Calculated properties

Formula; Space group; System; Method; Remark; Surface energy σ [J m⁻²]
Hf3N2(10-11) slab; R-3c, no. 167; slab thickness = 9.1 Å; DFT-PBEsol; -; 2.58
Nb6Mo5Rh(001) slab; Immm, no. 71; slab thickness = 6.8 Å; HSE12; doubtful: it includes the strain energy of another functional's geometry; 3.36
Cd2HgSe2Te; Imm2; (010) surface, 11.1 Å film; PET-OMAD-S (machine-learned potential); -; 0.26
AuSn5P4(100) slab; I4/mmm, no. 139; slab thickness = 7.8 Å; PET-OMat-S (machine-learned potential); -; 0.38
TaRh2; Cmmm; (100) surface, 5.8 Å film; PET-OMAD-S (machine-learned potential); -; 2.75
Sc4PtNi2Au(10-10) slab; R-3m, no. 166; slab thickness = 3.9 Å; HSE03; doubtful: it includes the strain energy of another functional's geometry; 1.44
ZrTaC(110) slab; C2/m, no. 12; slab thickness = 9.1 Å; AM05; doubtful: it includes the strain energy of another functional's geometry; 2.97
TaSn2(0001) slab; P6222, no. 180; slab thickness = 7.4 Å; MACE-MPA-0 (machine-learned potential); -; 0.97
U2PtC2(110) slab; I4/mmm, no. 139; slab thickness = 4.9 Å; DFT-PBEsol; -; 1.61
TaRuRhGe; I-4m2; (100) surface, 4.0 Å film; DFT-PBEsol; -; 2.43
KLiCu2Cl4(001) slab; I222, no. 23; slab thickness = 12.0 Å; hybrid DFT (HSE06); -; 0.07
SnPtO4; Cmmm; (010) surface, 6.6 Å film; DFT-PBEsol; -; 1.00
V2SnO6(11-20) slab; P-31m, no. 162; slab thickness = 9.7 Å; DFT-PBEsol; -; 0.65
La2Mn2CGe2(010) slab; C2/m, no. 12; slab thickness = 8.2 Å; MACE-MPA-0 (machine-learned potential); -; 1.26
CdHg2S2Se; Cmc21; (010) surface, 10.9 Å film; hybrid DFT (HSE06); -; 0.21
Ag2MnCr2S6(010) slab; C2/m, no. 12; slab thickness = 10.2 Å; r2SCAN+rVV10; doubtful: it includes the strain energy of another functional's geometry; 0.83
CrAl2(001) slab; I41/amd, no. 141; slab thickness = 5.8 Å; MACE-MPA-0 (machine-learned potential); -; 1.47
Co2PdSi2; P4/mbm; (100) surface, 13.2 Å film; r2SCAN+rVV10; doubtful: the cells may be in different spin or electronic states, so their differences needn't come from the stated change; 2.67
Ga2Sn2Bi(100) slab; P4/mbm, no. 127; slab thickness = 12.8 Å; hybrid DFT (HSE06); doubtful: it includes the strain energy of another functional's geometry; 0.33
InSn(11-20) slab; P-6m2, no. 187; slab thickness = 4.9 Å; DFT-PBEsol; doubtful: the cells may differ in a second way, such as a distortion that only some of them made, so their differences needn't come from the stated change; 0.49
Zn3Se2Te(10-10) slab; P63mc, no. 186; slab thickness = 10.6 Å; MACE-MPA-0 (machine-learned potential); -; 0.20
YbAl2Si2(11-20) slab; P-3m1, no. 164; slab thickness = 16.5 Å; DFT (r2SCAN); -; 1.13
CaRhBi; Pnma; (010) surface, 4.7 Å film; r2SCAN+SOC; doubtful: it includes the strain energy of another functional's geometry; 0.63
AcZnPO(100) slab; P4/nmm, no. 129; slab thickness = 14.3 Å; DFT (r2SCAN); -; 0.93